{"formula": "Tl12NFBr8", "sg": "P4/m", "xc": "HSE06@PBE", "computed min. direct gap [eV]": 1.685}
{"formula": "MgZnTe2", "sg": "P3m1", "case": "-1% biaxial strain in the (0001) plane", "xc": "GLLB-SC", "computed min. direct gap [eV]": 2.140}